Crystal & Space group & Theory & Mixing energy relative to IrF₃ and AlF₃ in the R3̄c structure [meV per atom] \\
\hline
AlF₆Ir & No. 148 & mBEEF & 43.35 \\